Computed values

At the DFT (r2SCAN) level, the (120) surface of KNbTeO6 in P41 (remark: perhaps lowered by a distortion) shows a surface energy of 1.01 J/m2. At the r2SCAN+rVV10 level, the CdF$_{2}$·2H$_{2}$O(1 0 0) surface in I-4m2 shows a surface energy of 0.38 J/m2.